DFT results

At the HSE06 on r2SCAN geometries level, a Zn atom (bonded to 5 O; 3.78 Å from the defect) at an O vacancy holding one H (charge +1; as H on metal; the missing O was bonded to 3 In and 1 Ga; nearest metals Ga at 1.9 Å, In at 2.2 Å, In at 2.4 Å, In at 2.6 Å and Ga at 3.6 Å) in amorphous InGaZnO4 (remark: such values missed their lab check; a learned potential made the glass; the sign means little, as η is near 1) shows a QCC C_Q for Zn-67 of -13.7 MHz.